When CsHg3Br7 (C2/m) is calculated with r2SCAN+rVV10, the formation energy is -0.81 eV/atom.

We ran r²SCAN on SrSbF5 (Pbcm) and found that its formation energy is -3.27 eV/atom.